DFT results

Mo$_{2}$S$_{3}$Se (P3m1, #156) | GGA-PBE (remark: doubtful: it includes the strain energy of another functional's geometry) | E$_{form}$ -0.85 eV atom⁻¹
CoFeNi$_{4}$Pt$_{2}$ (Pmmm, #47) | PET-OMat-S (machine-learned potential) | E$_{form}$ -0.12 eV atom⁻¹
O$_{4}$ScTa (Cmc2$_{1}$, #36) | GGA-PBE (remark: doubtful: it includes the strain energy of another functional's geometry) | E$_{form}$ -3.05 eV atom⁻¹
Al$_{5}$Cu$_{5}$Fe$_{2}$Y (Cm, #8) | GGA-PBE | E$_{form}$ -0.23 eV atom⁻¹
Mn$_{7}$Ni$_{8}$Sn (R-3m, #166) | GGA-PBE | E$_{form}$ -0.05 eV atom⁻¹
Nb7Co6 (R-3m) | GGA-PBEsol | E$_{form}$ -0.23 eV atom⁻¹
MnSe (P6$_{3}$/mmc, #194) | LDA | E$_{form}$ -0.21 eV atom⁻¹; vs lab value: MnSe (α, Fm-3m): formation enthalpy = -174.2 kJ/mol, or -0.9027 eV/atom (298.15 K, weighted average of high-temperature measurements, vapour pressure and emf)
Cl$_{3}$CsCu$_{2}$ (Cmcm, #63) | r²SCAN | E$_{form}$ -1.16 eV atom⁻¹
Sc2TaNbO8 (P2) | r²SCAN | E$_{form}$ -3.46 eV atom⁻¹
AlRe$_{3}$ (R-3m, #166) | GGA-PBEsol | E$_{form}$ 0.10 eV atom⁻¹
InO$_{6}$ScY$_{2}$ (R3, #146) | GGA-PBEsol | E$_{form}$ -3.14 eV atom⁻¹
Ag$_{5}$Cl$_{2}$PS$_{4}$ (Amm2, #38) | MACE-MPA-0 (machine-learned potential) | E$_{form}$ -0.31 eV atom⁻¹
CoNi3Ge4 (R3) | r²SCAN (remark: doubtful: it includes the strain energy of another functional's geometry) | E$_{form}$ -0.07 eV atom⁻¹
Cu2TlInSe4 (I-4) | GGA-PBE | E$_{form}$ -0.34 eV atom⁻¹
B2NP (P-3m1) | LDA | E$_{form}$ -0.34 eV atom⁻¹
Dy$_{2}$O$_{2}$Te (I4/mmm, #139) | GGA-PBE | E$_{form}$ -2.82 eV atom⁻¹
TaCoB2 (Pnma) | GGA-PBE | E$_{form}$ -0.64 eV atom⁻¹
PtS$_{2}$Se$_{2}$Sn (C2/m, #12) | GGA-PBE (remark: doubtful: it includes the strain energy of another functional's geometry) | E$_{form}$ -0.36 eV atom⁻¹
Ru4GeSi (P-6m2) | r²SCAN (remark: doubtful: it includes the strain energy of another functional's geometry) | E$_{form}$ -0.03 eV atom⁻¹
HgMgSe$_{2}$ (R3m, #160) | r²SCAN (remark: doubtful: it includes the strain energy of another functional's geometry) | E$_{form}$ -0.86 eV atom⁻¹
Ba2ZrSnO6 (P4/mmm) | LAK (remark: doubtful: it includes the strain energy of another functional's geometry) | E$_{form}$ -3.10 eV atom⁻¹
Al$_{5}$CoNi (R3m, #160) | GGA-PBEsol | E$_{form}$ -0.20 eV atom⁻¹
alpha-OSn | LDA | E$_{form}$ -1.51 eV atom⁻¹; vs lab value: formation enthalpy = -280.7 kJ/mol (298 K)
La3TiO6 (Pm) | GGA-PBE | E$_{form}$ -3.27 eV atom⁻¹
GeIn$_{2}$LaSi (I4mm, #107) | r²SCAN (remark: doubtful: it includes the strain energy of another functional's geometry) | E$_{form}$ -0.27 eV atom⁻¹
TaWS2Se2, sheet | PW91 (remark: doubtful: it includes the strain energy of another functional's geometry) | E$_{form}$ -0.82 eV atom⁻¹
trirutile Fe$_{2}$O$_{6}$Te | PBE+U | E$_{form}$ -1.65 eV atom⁻¹
HfCl3 (P-31m) | rSCAN (remark: doubtful: it includes the strain energy of another functional's geometry) | E$_{form}$ -1.89 eV atom⁻¹; vs lab value: HfCl3 (phase not stated): formation enthalpy = -195 kcal/mol, or -2.11 eV/atom (298 K)
Br$_{3}$Cs$_{2}$I$_{3}$Sn$_{2}$ (Pmmm, #47) | GGA-PBE | E$_{form}$ -1.19 eV atom⁻¹
Zr3HfTi4Si8 (Pmm2) | revPBE | E$_{form}$ -0.50 eV atom⁻¹
Ba$_{2}$O$_{9}$PbTi$_{3}$ (P-3m1, #164) | r²SCAN+rVV10 | E$_{form}$ -3.19 eV atom⁻¹
AlInO$_{3}$ (R-3c, #167) | GGA-PBEsol | E$_{form}$ -2.33 eV atom⁻¹